Calculated properties

Formula; Space group; Case; Theory; Remark; Result
CsRb2Au3As2; R-3m; -; HSE06; -; cell volume per atom 31.8 Å³/atom
V3SiC; Pnma; -; PBEsol; -; E_f -0.67 eV/atom
BaSrYTaO6; I-4; -; MN12-L; doubtful; CBM effective mass 0.85 m_e
CaIrGaAl; R3m; -; HSE06; -; calculated band gap 0.00 eV
CdIrAlSn; Cmc21; -; PBEsol; -; "density of electronic states g(E) within roughly 0.4 eV on either side of the Fermi level 0.334 states/eV per atom; CdIrSn2–CdIrAl2 mixing energy (Cmcm endmembers as reference) -2.543 meV per atom"
(11-20) SrCaCu2P2 surface; P-3m1; 8.0 Å film; PBEsol; -; specific surface energy 1.12 J/m²
Rh3CoNi3Al7; P1; neutral Co-on-Ni antisite (next to 8 Al, 2 Co and 4 Rh), 28-atom cell, from the pure elements; r2SCAN; -; energy of formation 0.11 eV
In4AlPAs4; I-4m2; Zn_In (next to 2 As and 2 P), 1 in 12; HSE06; -; "calculated largest Eg near the Fermi energy 0.933 eV; calculated energy separation between the highest filled and lowest empty states 0.000 eV"
AuSbTe2; Cmmm; Sb_Te×, 32-atom cell; HSEsol; -; density of electronic states g(E) within roughly 0.4 eV on either side of the Fermi level 0.401 states/eV per atom
CoAl3; Cmcm; V_Al× (12-fold site), 24-atom cell; LDA; -; "density of electronic states g(E) within roughly 0.4 eV on either side of the Fermi level 0.439 states/eV per atom; net spin magnetisation per cell 0.000 Bohr magnetons; maximum spin magnetic moment on a single atom 0.000 Bohr magnetons"
(100) Hf4AlP surface; I422; 6.5 Å film; r2SCAN; -; density of electronic states g(E) within roughly 0.2 eV on either side of the Fermi level 0.636 states/eV per atom
ScZrZn3; -; (010)-oriented film, about 13 Å thick (on the ordered crystal's own axes); r2SCAN; -; density of electronic states g(E) within roughly 0.2 eV on either side of the Fermi level 0.741 states/eV per atom
MnGaGe; I4/mmm; (001) surface, 23.0 Å film; PBEsol; -; calculated band gap 0.00 eV
Pd5SnSe2; -; Ni substituting for Pd (10-fold site) in a sheet, 1 in 20; PBEsol; -; substitution energy E_sub 0.20 eV
Bi5SbSe2Te7; Cm; -; PET-OMat-S+D3(BJ) (machine-learned potential); without LO-TO splitting; highest Γ-point phonon frequency 155 1/cm
Ag3NbS2Se2; Cmm2; -; r2SCAN; -; "unit-cell parameter a 8.446 Å; b 8.848 Å; lattice parameter c 6.115 Å"